Computed values

Q: What does r²SCAN give for Sb_Ni in a-Ni50Ta50 (mean over sites) (remark: not checked against measurements; a learned potential made the glass; only 2 sites gave a value; sites were chosen for an easy hop of the host's atom)?
A: The binding energy to a neighbouring Ni vacancy (positive if they attract) is 0.44 eV.

Q: What does HSE06 on r2SCAN geometries give for an In atom (bonded to 5 O; 2.68 Å from the defect) at interstitial H (charge +1; as a hydroxyl; nearest metals In at 2.6 Å, In at 2.7 Å, In at 2.7 Å, In at 2.8 Å and In at 2.8 Å) in amorphous In-Zn oxide (In:Zn = 5:1) (remark: such values missed their lab check, which had only other elements; a learned potential made the glass)?
A: The quadrupole coupling C_Q of ¹¹⁵In is 174 MHz.

Task: estimate the RPBE//rev-vdW-DF2 result for the reaction CHCCHCC* → CHCC* + CHC* on Al-terminated NiAl(100) (remark: the barrier may be too low, as DFT didn't follow the whole path).
Answer: activation barrier from the adsorbed reactant 1.58 eV

Q: What does ωB97X-D3(BJ) give for the reactant complex of the gas-phase protolysis MoCp2Cl2 + HCOOH → Mo(HCOO)Cp2Cl + HCl (singlet)?
A: The Mo-Cl distance (bond that the reaction breaks) is 2.46 Å, the Mo-Cl Mayer bond order (bond that the reaction breaks) is 0.82, the H-O distance (bond that the reaction breaks) is 1.00 Å, the H-O Mayer bond order (bond that the reaction breaks) is 0.86, the Mo-O distance (bond that the reaction forms) is 4.04 Å and the Mo-O Mayer bond order (bond that the reaction forms) is 0.00.

Q: What does LAK with a full core hole on r2SCAN geometries give for an O atom (neighbours Ga at 1.88 Å (which has 4 O), Ga at 1.89 Å (5 O), Ga at 1.91 Å (5 O)) in amorphous InGaO_x (In/Ga = 1/5) (defect-free, quenched sample 5, 1 eV broadening, energy scale calibrated to ZnO's measured peak) (remark: not checked against measurements; a learned potential made the glass)?
A: The peak cross-section of the O K-edge absorption (the only peak) is 1.52 Mb.

Q: What does binary-encounter-Bethe (BEB) theory on G0W0 levels//ωB97X-D3(BJ) give for gaseous Sn(OMe)4 (name: tetramethoxotin) (remark: this method missed its lab check)?
A: The peak total electron-impact ionization cross section is 22.6 Å².

Q: What does optB88-vdW//rev-vdW-DF2 give for the Si2H6* → SiH3SiH2* + H* reaction on dmap-precovered (1.9 dmap/nm²) NiSi(111) with Ni/Si termination (1.54 nm² cell, dmap: 1-dimethylamino-2-propoxide) (remark: the same calculation in rev-vdW-DF2 missed its lab check on clean surfaces' barriers; an adsorbed state may be short-lived; the layer has a lower arrangement that the search missed; the surface itself rearranges)?
A: The activation barrier from the adsorbed reactant is 0.06 eV.

Task: estimate the r2SCAN+rVV10//rev-vdW-DF2 result for the loss of one H atom from adsorbed (CH3)2NNH2 to the Rh(111) surface, leaving CH3N(CH2)NH2* and H*, at a CH2CHCH2 precoverage of 3.0 per nm² (1.01 nm² cell) (remark: the same calculation in rev-vdW-DF2 missed its lab check on clean surfaces' barriers; the barrier may be too high, as the path starts above the reactants' lowest state; the layer rearranges into a higher form than its reference, and a lower one may exist; any barrier to entering the layer is left out; the slab's lower magnetic state isn't used).
Answer: energy of the transition state relative to the gas-phase reactant -0.21 eV